DFT results

Compound	Symmetry	System	Functional	Remark	Result
RbKMg2H6	P4/mmm	sodium dopant on a potassium site, 1/4 substitution	rev-vdW-DF2	doubtful: it includes the strain energy of another functional's geometry	substitution energy E_sub 0.56 eV
AgCuIn2S4(1 0 0) surface	I-42m	8.5 Å slab	r2SCAN	-	ionization potential 5.99 eV
MgAuZn2(1 0 0) surface	I-4m2	10.1 Å slab	r2SCAN	-	surface formation energy 1.02 J/m2
L12 TiPd3	-	cadmium dopant on a palladium site, 1/24 substitution	HSE06	-	DOS near E_F (about ±0.4 eV) 0.788 states/eV per atom
In2GaAl3Sb6	Pmm2	germanium dopant on an aluminum site (site 1 of 2), 1/6 substitution	SevenNet-0 (machine-learned potential)	-	substitution energy E_sub 0.64 eV
TaAs2(0 0 1) surface	I4/mmm	8.5 Å slab	r2SCAN	-	average nearest-neighbor distance 2.703 Å; vertical distance between the film's topmost and bottommost nuclei 7.025 Å; separation of the closest pair of atoms 2.699 Å
AuAg4	-	(10-11)-oriented film, parent-cubic {733} orientation, thickness of about 10 Å, with replacement of the outermost silver by copper	HSE06	-	DOS near E_F (about ±0.2 eV) 0.254 states/eV per atom
VCr(1 1 1) surface	Fd-3m	16.6 Å slab	optB86b-vdW	-	DOS near E_F (about ±0.2 eV) 0.906 states/eV per atom